Calculated properties

compound  case  method  remark  binding energy of H relative to an interstitial H 5.5 Å into the ZnO, E<sub>F</sub> at the VBM of ZnO (positive = bound) [eV]
a Zn vacancy with added H near the interface of amorphous Al2O3 on ZnO(11-20)  2.3 Å into the ZnO from interface 1  HSE06 hybrid DFT  one site in one model; the defect moves or rebonds away from this site; not checked against measurements  0.77